Calculated properties

At the level of a mean-field microkinetic model on optB88-vdW//rev-vdW-DF2 (worse than guessing on published processes), thermal ALD of Ir on Ir(100) from Ir(cod)Cp, then HCOOH (doses: 10 Pa for 2 s then 100 Pa for 10 s, with 5 s purges, cod: 1,5-cyclooctadiene) (remark: this model missed its lab check; the model has no sink for the precursor's carbon, so any that stays limits growth; no growth of Ir, with solid C favoured; that may be false, as this functional puts deposition too far uphill) shows a net Ir deposition per ALD cycle at 100 °C of 0.00 atoms/nm², a net Ir deposition per ALD cycle at 200 °C of 0.00 atoms/nm² and a net Ir deposition per ALD cycle at 300 °C of 0.00 atoms/nm².